Crystal & Case & Method & Remark & F 1s core-level binding energy (CLBE, from the surface's pre-adsorption vacuum level, aligned to one measured peak) [eV] \\
\hline
monoclinic HfO$_2$(-111) hydroxylated to 2.3 bridged and 2.3 terminal OH groups/nm² & F atom (bonded to Si) of intact adsorbed SiF2, 0.76 nm⁻² coverage & r2SCAN ΔSCF on r2SCAN+rVV10 geometries & its lab check passed, but had no case like this & 691.12 \\